Simulation summary

| formula | symmetry | case | functional | result |
|---|---|---|---|---|
| monoclinic Cd$_{4}$S$_{5}$Zn | No. 8 | - | PBEsol | E$_{f}$ -0.67 eV atom⁻¹ |
| monoclinic NbReSi$_{4}$ | No. 12 | - | PET-OMat-S (machine-learned potential) | volume per atom 13.9 Å³ per atom |
| tetragonal GeNiPd(100) slab | No. 129 | thickness t = 5.5 Å | PBE | average nearest-neighbor distance 2.410 Å; geometric slab thickness excluding atomic radii 3.737 Å; smallest interatomic separation 2.353 Å |
| trigonal Al$_{2}$CaGe$_{2}$(11-20) slab | No. 164 | thickness t = 4.2 Å | PBE | surface energy σ 0.75 J m⁻² |